DFT results

TaH3Br2 + H2 → TaH4Br + HBr (gas-phase protonolysis) / ωB97X-D3(BJ) / Ta-H distance (new bond in the first product): 1.76 Å / Ta-H Mayer bond order (new bond in the first product): 0.97 / Hirshfeld charge on the Ta in the first product: 0.56 e / H-Br distance (new bond in the second product): 1.42 Å / H-Br Mayer bond order (new bond in the second product): 0.99